Simulation summary

| Formula | Space group | System | Method | Remark | Result |
|---|---|---|---|---|---|
| a-SiO2 (normal density, bond-switching model) | - | reaction Si-O + HF → Si-F + H-O of one molecule with one Si-O bond, one bond selected for low E_TS, r = 1.64 Å, CN(attacked Si) = 4 O, CN(leaving O) = 2 Si, θ(Si–O–Si) = 129° | transition-state theory on r2SCAN+rVV10 | not checked against measurements; the glass is a bond-switching model; the highest of 2 saddles; no tunnelling or back reaction | log10 of the pre-exponential factor in s⁻¹ at 25 °C, including the zero-point contribution 13.3; log10 of the first-order rate constant in s⁻¹ at 400 °C for a molecule adjacent to the bond 5.7; log₁₀ of the pseudo-first-order rate constant per bond in s⁻¹, in equilibrium with gas at 1 bar and 400 °C 3.2; log10 of the pre-exponential factor in s⁻¹ at 400 °C, including the zero-point contribution 12.5; log10 of the first-order rate constant in s⁻¹ at 900 °C for a molecule adjacent to the bond 8.3; log₁₀ of the pseudo-first-order rate constant per bond in s⁻¹, in equilibrium with gas at 1 bar and 900 °C 4.2 |
| the gas-phase reaction BaCl2 → BaCl + Cl | - | - | a collision-limit estimate on PBE0-D3(BJ) | not checked against measurements | common logarithm of an upper bound on the high-pressure-limit rate constant in s⁻¹ at 200 °C -37.4; common logarithm of an upper bound on the high-pressure-limit rate constant in s⁻¹ at 300 °C -28.1; common logarithm of an upper bound on the high-pressure-limit rate constant in s⁻¹ at 400 °C -21.6 |
| C2H2 adsorbate on Mo(321) | - | - | detailed balance with unit sticking on rev-vdW-DF2 | this method missed its lab check on binding energies | log10 of the desorption rate constant in s⁻¹ at 200 °C -23.5; log10 of the desorption rate constant in s⁻¹ at 300 °C -16.4; log10 of the desorption rate constant in s⁻¹ at 400 °C -11.5 |
| SiH2N(C(CH3)(NCH(CH3)2))(CH(CH3)2) adsorbed on Ni/Si-terminated NiSi(010) (axes b < a < c) | - | - | RPBE//rev-vdW-DF2 | the same calculation in rev-vdW-DF2 missed its lab check | ΔE_form (ref. CH4(g), NH3(g), SiH4(g), H2(g)) 7.59 eV |
| Ge (Fd-3m) with Al on 3.12% of the Ge sites (1.4×10²¹ cm⁻³) | - | periodic array of neutral dopants, at the undoped r2SCAN lattice, no spin-orbit coupling, conduction band edge taken at L | HSE06 on r2SCAN geometries | not checked against measurements | number of valence-band holes per acceptor 1 |
| bare C54-TiSi2(001) | - | reaction HfCl4 → HfCl3* + Cl* at a full inhibitor layer of ethanol (bound by EtOH → C2H5O* + H*; 5.1 per nm²), 1.57 nm² cell, gas at 10 Pa | transition-state theory on r2SCAN+rVV10 | not checked against measurements; from a constrained structure, not a true saddle; other bonds change too; the inhibitors move aside, over an unknown barrier; the product can fall back, so it assumes a further step that takes 1 s; the slab has a lower form; the top may be a constrained point on the way into the layer; with estimated vibrations | log₁₀ of the net reaction rate per surface site (s⁻¹) at 150 °C, side reactions ignored -14.6; log₁₀ of the net reaction rate per surface site (s⁻¹) at 250 °C, side reactions ignored -14.5; log₁₀ of the net reaction rate per surface site (s⁻¹) at 350 °C, side reactions ignored -14.3 |
| perovskite SrTiO3 with 4 Ba for Sr in 8 formula units | - | one quasi-random cell, (001) film at -3% biaxial strain, space group P42mc | DFT-LDA | not checked against measurements; for one orientation of the dopants | energy cost of straining the stress-free cell 103.1 meV per formula unit; mean of the two in-plane principal stresses (tension taken as positive) -9.5 GPa |
| NH2/NH-terminated amorphous Si3N4 (4.3 NH2/nm², 4.3 NH/nm²) | - | reaction N-H* + Hf(NO3)4 → N-Hf(NO3)3* + HNO3 at a full inhibitor layer of acetylacetone (enol) (bound by Hacac + NH2* → C5H7O2* + NH3; 3.4 per nm²), 1.16 nm² supercell, gas pressure 10 Pa | transition-state theory on ωB97M-V//r2SCAN+rVV10 | not checked against measurements; from a constrained structure, not a true saddle; its edge-sharing tetrahedra may be unusually reactive; one patch of a glass that a learned potential made; the slab has a lower form; with estimated vibrations | log10[k(250 °C)/s⁻¹] for the adsorbed precursor state reacting -34.7 |
| fluorinated β-Ga2O3(010), with 2.9 terminal F and 8.7 bridging F per nm² | - | etch step HCl(g) → Cl (on 1 Ga) + H (on 1 F) (HCl splitting its H-Cl bond, starting over Ga and O), 1.37 nm² cell | r2SCAN+rVV10 | the path only exchanges a proton, and ends with the molecule whole; the surface is metastable, as it has a lower form; charges from the smooth valence density | net atomic charge of the reacting O in the TS from Bader analysis -1.27 e; net atomic charge of the reacting Ga in the TS from Bader analysis 2.01 e; net atomic charge of the reacting Cl in the TS from Bader analysis -0.48 e; net atomic charge of the reacting H in the TS from Bader analysis 0.54 e |
| hydroxylated monoclinic HfO2(-111), with 2.3 terminal OH and 2.3 bridging OH per nm² | - | Hf atom (bonded to 4 Cl, and to 2 O of the surface) of intact adsorbed HfCl4, coverage 0.76 per nm² | r2SCAN+rVV10 | partly dissociated, with a bond stretched by over 18%; at best metastable, as a reacted form is lower; a bond of the surface opens | length of the shortest hafnium–chlorine bond 2.34 Å; max. Hf-Cl bond distance 2.79 Å; min. Hf-O bond length (to surface) 2.01 Å; largest Hf(adsorbate)–O(surface) bond distance 2.21 Å; height relative to the topmost heavy atom of the surface before adsorption 1.1 Å |
| NiCl2(10-14) surface | - | reaction Ni* + 2 Cl* + 2 Hacac(g) → Ni vacancy + Ni(acac)2(g) + 2 HCl(g) at a top Ni atom (originally bonded to 5 Cl), 1.44 nm² slab cell | rev-vdW-DF2//r2SCAN+rVV10 | r2SCAN+rVV10 missed its lab check on which materials etch; another spin state is close in energy; its electronic state is in doubt | energy change of the overall reaction per etched atom 1.87 eV |
| gaseous GeMe3(NHtBu) | - | name: (tert-butylamino)trimethylgermane | ωB97X-D3(BJ) | - | zero-point energy 6.798 eV |
| O diffusion into the Al-terminated RuAl(100) surface | - | 1.4 O atoms/nm², from the lowest-energy site within 2.15 Å below the surface to the lowest-energy site at a depth of 2.15–4.3 Å | RPBE on rescaled rev-vdW-DF2 geometries | not checked against measurements | overall classical barrier height (ZPE excluded) 0.90 eV |
| Zr5ZnSb3 | No. 193 | r²SCAN geometry | PBEsol + Boltzmann transport with a constant mean free path | not checked against measurements | three-axis-averaged transverse orbital Δρ/ρ(0) at Bℓ = 100 T nm (ℓ the mean free path) 4.1 %; three-axis-averaged transverse orbital Δρ/ρ(0) at Bℓ = 1000 T nm (ℓ the mean free path) 67 %; longitudinal orbital MR (three-axis average, field × mean free path = 100 T nm) 1.9 %; longitudinal orbital MR (three-axis average, field × mean free path = 1000 T nm) 21 % |
| the gas-phase dissociative electron attachment e⁻ + SiF4(NHMe2) → SiF4⁻ + HNMe2 | - | - | B2GP-PLYP-D3(BJ)//ωB97X-D3(BJ) | not checked against measurements | thermochemical threshold at 0 K 0.92 eV |
| cadmium telluride (CdTe) | No. 216 | sheared along [1-10] on (111), cell otherwise free to relax | RPBE | - | Cauchy shear stress τ under 1.4% shear deformation 0.14 GPa; Cauchy shear stress τ under 3.5% shear deformation 0.34 GPa; Cauchy shear stress τ under 7% shear deformation 0.68 GPa; Cauchy shear stress τ under 10.5% shear deformation 0.99 GPa; Cauchy shear stress τ under 14% shear deformation 1.28 GPa; Cauchy shear stress τ under 17.5% shear deformation 1.53 GPa |
| substitutional N at the O site in a-InGaZnO with In:Ga:Zn = 2:3:1 | - | O site originally coordinated by two Ga at 1.85 and 2.02 Å and one In at 2.09 Å | DD-PBE0 | a learned potential made the glass; not checked against measurements, and a related check on crystals missed; a single hole may be bound too weakly; one site in one model; includes a lasting rearrangement of the glass | charge-state transition level (-/0) under the CBM 1.15 eV; charge-state transition level (-/0) referenced to the VBM 2.54 eV |
| Cl atom elimination from SnH2Cl upon gas-phase electron capture to leave the SnH2⁻ anion | - | - | CCSD(T)//ωB97X-D3(BJ) | not checked against measurements | thermochemical threshold at 0 K 1.60 eV |
| yttrium on the nitrogen site in freestanding monolayer h-BN | - | - | HSE06 hybrid DFT | the same atoms are lower as another defect; such sites, shapes and spins missed their lab check | net magnetic moment from spin at q = +2 0.0 μB; minimum Y–B distance for defect charge +2 2.26 Å; q_Bader(Y), charge state +2 1.69 e; net magnetic moment from spin at q = +1 1 μB; minimum Y–B distance for defect charge +1 2.31 Å; q_Bader(Y), charge state +1 1.59 e |
| a-InGaZnO (In:Ga:Zn = 1:3:2) | - | Ga atom (bonded to 4 O; 3.01 Å from the defect) at an O vacancy holding two H (charge 0; as two H on metals; the missing O was bonded to 2 Ga and 1 Zn; nearest metals Ga at 1.9 Å, Ga at 2.0 Å, Zn at 2.2 Å, Ga at 3.1 Å and Ga at 3.2 Å) | LAK on r2SCAN geometries | such values missed their lab check; a learned potential made the glass | ⁷¹Ga NMR quadrupolar coupling parameter C_Q -18.5 MHz |
| gas-phase addition reaction Ru[C(CH2)3](CO)2 + NH3 → RuH(NH2)[C(CH2)3](CO)2 | - | tmm: trimethylenemethane | ωB97X-D3(BJ) | a species has a lower, rearranged form | separation in the product of the nitrogen and hydrogen atoms whose bond was cleaved 2.27 Å; MBO(N···H) for the cleaved bond in the product 0.08; length of the newly formed Ru–N bond in the product 2.11 Å; BO_Mayer(Ru–N) of the new bond in the product 0.82; length of the newly formed Ru–H bond in the product 1.61 Å; BO_Mayer(Ru–H) of the new bond in the product 0.67 |
| gaseous Pd(hfac)⁺ | - | singlet, cation of: (hexafluoroacetylacetonato)palladium | r2SCAN-D4//ωB97X-D3(BJ) | - | singlet–triplet electronic energy gap (E_T − E_S) 0.63 eV |
| Si DB with Si_2O backbonding near the Al2O3/Si(001) interface | - | 0.6 Å from the bottom Al2O3/Si(001) interface (interface 2), on the Si side | HISS | one site in one model; shallow levels aren't counted | stable defect charge at E_F − E_V = 0, with E_V that of Si 1 e; stable charge state with the Fermi level at the conduction band minimum of Si -1 e |
| diamond cubic silicon | - | bismuth at a substitutional site, 1×10²⁰ cm⁻³ of defects in the +1 charge state, neglecting phonon-carrier scattering | r2SCAN + T-matrix and Boltzmann transport | this method missed its lab check on dopants that give free carriers | average phonon-defect scattering rate at 1 THz due to the mass difference only 1.6 ns⁻¹; average phonon-defect scattering rate at 1.5 THz due to the mass difference only 15 ns⁻¹; average phonon-defect scattering rate at 2 THz due to the mass difference only 210 ns⁻¹; average phonon-defect scattering rate at 3 THz due to the mass difference only 140 ns⁻¹; average phonon-defect scattering rate at 4 THz due to the mass difference only 75 ns⁻¹; average phonon-defect scattering rate at 6 THz due to the mass difference only 75 ns⁻¹ |